Calculated properties

Q: What does PBEsol on HSE06 geometries give for the Cu_Ti defect in anatase titanium(IV) oxide (charge 0, spin 3/2, about C2v symmetry, nucleus: Cu with 6 O at 1.96 to 2.02 Å, part of the defect and with the most spin) (remark: not checked against measurements; a lower, rearranged state exists)?
A: The e²Qq/h for ⁶³Cu is 2.78 MHz.

Q: What does HSE06 give for Cu on Hf's site in monoclinic HfO2 (P21/c) (charge 0, spin 1/2, about C1 symmetry, nucleus: Cu with 4 O at 1.81 to 1.89 Å, part of the defect, 3.06 Å from the atom with the most spin) (remark: not checked against measurements; a lower, rearranged state exists)?
A: The e²Qq/h for ⁶³Cu is 101 MHz and the EFG asymmetry parameter η is 0.17.

Q: What does HSE06 give for interstitial Cu in zinc-blende SiGe (F-43m) (an ordered alloy, charge 0, spin 1/2, about Td symmetry, nucleus: Cu with 4 Si at 2.45 Å and 6 Ge at 2.80 to 2.81 Å, part of the defect and with the most spin) (remark: not checked against measurements; probably depends on the cell's size)?
A: The e²Qq/h for ⁶³Cu is 0.00 MHz.

Q: What does DD-PBE0 on HSE06 geometries give for C on Si's site next to interstitial Cu in α-quartz SiO2 (P3221) (charge 0, spin 1/2, about C2 symmetry, nucleus: Cu with 2 O at 1.78 Å and 1 C at 1.91 Å, part of the defect and with the most spin) (remark: not checked against measurements)?
A: The e²Qq/h for ⁶³Cu is -38.6 MHz.

Q: What does DD-PBE0 on HSE06 geometries give for the (Cu_Zn–V_Zn) defect complex in zinc monoxide (charge -2, spin 1/2, about Cs symmetry, nucleus: Cu with 4 O at 1.82 to 2.08 Å, part of the defect and with the most spin) (remark: not checked against measurements)?
A: The e²Qq/h for ⁶³Cu is -91.5 MHz.

Q: What does DD-PBE0 on HSE06 geometries give for the Cu_Zr defect in monoclinic zirconium(IV) oxide (P2_1/c) (charge +2, spin 3/2, about C1 symmetry, nucleus: Cu with 4 O at 1.80 to 1.84 Å, part of the defect, 1.84 Å from the atom with the most spin) (remark: not checked against measurements; a lower, rearranged state exists; the ground state is unsure)?
A: The e²Qq/h for ⁶³Cu is 91.5 MHz.

Task: estimate the HSE06 result for interstitial Cu in α-Al2O3 (R-3c) (charge 0, spin 1/2, about C1 symmetry, nucleus: Cu with 6 O at 2.01 to 2.35 Å and 2 Al at 2.12 to 2.28 Å, part of the defect, 2.12 Å from the atom with the most spin) (remark: not checked against measurements; this charge is never the stable one).
Answer: e²Qq/h for ⁶³Cu -13.3 MHz and EFG asymmetry parameter η 0.43

Task: estimate the HSE06 result for the Cu_Hf defect in ordered Hf0.5Zr0.5O2 (Pc) (polar orthorhombic phase, Hf and Zr in alternate (001) planes, charge +2, spin 3/2, about C1 symmetry, nucleus: Cu with 4 O at 1.80 to 1.87 Å, part of the defect, 2.78 Å from the atom with the most spin) (remark: not checked against measurements; a lower, rearranged state exists).
Answer: e²Qq/h for ⁶³Cu 97.2 MHz and EFG asymmetry parameter η 0.13

Q: What does HSE06 give for the Cu_Si defect in 4H-carborundum (4H polytype, charge +1, spin 1, on the hexagonal site of Si, about C1 symmetry, nucleus: Cu with 4 C at 2.00 to 2.02 Å, part of the defect, 2.01 Å from the atom with the most spin) (remark: not checked against measurements)?
A: The e²Qq/h for ⁶³Cu is -42.8 MHz and the EFG asymmetry parameter η is 0.52.